Computed values

| compound | space group | case | method | remark | result |
|---|---|---|---|---|---|
| SiOCH model surface of methylated a-SiO2 (2.8 Si-CH3/nm², 1.4 OH/nm²) | - | reaction O-H* + Hf(MeCp)2Me2 → O-Hf(MeCp)2Me* + CH4 (Hf(MeCp)2Me2 = dimethylbis(methylcyclopentadienyl)hafnium), 1.45 nm² cell, gas at 10 Pa | transition-state theory on ωB97M-V//r2SCAN+rVV10 | r2SCAN+rVV10 missed its lab check on sticking probabilities; one patch of a glass that a learned potential made; the slab may have a lower form | lg(r_net / s⁻¹) per site, competing pathways excluded, T = 150 °C 1.9; lg(r_net / s⁻¹) per site, competing pathways excluded, T = 250 °C 1.0; lg(r_net / s⁻¹) per site, competing pathways excluded, T = 350 °C 0.4; lg(r_net / s⁻¹) per site, competing pathways excluded, T = 450 °C 0.0 |
| diamond cubic silicon | - | substitutional N atom neighboring a N interstitial defect (N_Si–N_i), charge 0, C2 symmetry | PBEsol at r2SCAN's lattice | - | average N–Si bond length (3 bonds) for the second of the defect's two N atoms (64-site supercell, single k-point) 1.801 angstrom; average distance between one of the two defect N atoms and 3 neighboring Si atoms (64-site supercell, single k-point) 1.801 angstrom |
| self-trapped holes (a peroxide at charge +2) in amorphous In-Zn oxide (In:Zn = 2:1) | - | on atoms within a few Å of an O site at the top of the valence band, originally bonded to Zn at 1.89 Å, In at 2.05 Å, Zn at 2.10 Å, In at 2.19 Å | HSE06 (relaxed in HSE06) | a learned potential made the glass; not checked against measurements, and a related check on crystals missed; one site in one model; includes a lasting rearrangement of the glass | transition level ε(0/2+) measured down from the CBM 1.20 eV; transition level ε(+/2+) measured down from the CBM 0.85 eV; transition level ε(0/2+) measured from the VBM 0.86 eV; transition level ε(+/2+) measured from the VBM 1.20 eV |
| Si in place of Zn at the 180° domain wall on (21-30) in wurtzite ZnO | - | an IDB* with a kink every 2½ cells, whose step moves those kinks, charge +2, one defect per 89 Å² of wall | HSE06 on r2SCAN+rVV10 geometries | not checked against measurements | intrinsic domain-wall motion barrier (no defect) for the same wall area 0.486 eV |
| amorphous Al2O3 with 7.2 OH groups/nm² | - | surface Al atom (bonded to 4 O, and to F of the adsorbate; 2.4 Å below the adsorbate-free surface's top heavy atom) beside intact adsorbed MoF6, coverage 0.90 per nm² | r2SCAN on r2SCAN+rVV10 geometries | one small patch, and a learned potential made the glass; the surface is metastable, as it has a lower form; includes a rearrangement of the slab; at best metastable, as a reacted form is lower; a bond of the surface opens | atoms-in-molecules (AIM) charge on Al in the ground state 2.51 e; QTAIM charge of Al in the presence of the core hole, including the hole's charge 2.97 e |
| cubic nickel monoaluminide | Pm-3m | W at the Al position (WAl) | r2SCAN meta-GGA | not checked against measurements | formation energy relative to the most stable W site in the extreme Ni-rich limit, where a native defect has zero formation energy 0.00 eV; formation energy relative to the most stable W site in the extreme Al-rich limit, where a native defect has zero formation energy 0.57 eV; formation energy above that of the most favorable W site, for chemical potentials at the middle of their allowed range 0.00 eV |
| gaseous YMe2 | - | name: dimethylyttrium | B2GP-PLYP-D3(BJ)//ωB97X-D3(BJ) | not checked against measurements | vertical ionization energy 5.81 eV; adiabatic ionization energy (AIE) 5.75 eV; vertical electron affinity (VEA) 0.85 eV; adiabatic electron affinity (AEA) 0.91 eV; negative-ion vertical detachment energy 0.89 eV |
| cubic carbon | Fd-3m | in tension along [221], other stresses relaxed | RPBE | - | true tensile stress σ at ε = 1% 10.9 GPa; true tensile stress σ at ε = 2.5% 25.9 GPa; true tensile stress σ at ε = 5% 47.3 GPa; true tensile stress σ at ε = 7.5% 64.3 GPa; true tensile stress σ at ε = 10% 76.6 GPa; true tensile stress σ at ε = 12.5% 83.1 GPa |